Computed values

## bcc Mo symmetric tilt Σ9 (221)/[11̄0] GB with Al solute, replacing Mo at the most open boundary site, coverage of one solute atom per 0.89 nm²
r²SCAN results
remark: this method missed its lab check
energy of the segregated solute minus that of the solute on a substitutional site in bulk Mo: -0.19 eV